{"compound": "V2Cr2Al5", "space_group": "Immm", "method": "PET-OMat-S (machine-learned potential)", "volume per atom [Å³ per atom]": 14.1}
{"compound": "PtSeO4", "space_group": "Cmcm", "method": "DFT (r2SCAN)", "volume per atom [Å³ per atom]": 12.0}